{"formula": "Ta2NbSe6H3", "sg": "Cm", "xc": "LDA", "remark": "doubtful: it includes the strain energy of another functional's geometry", "TaSe2H–NbSe2H mixing energy (R3m endmembers as reference) [meV atom⁻¹]": -0.853}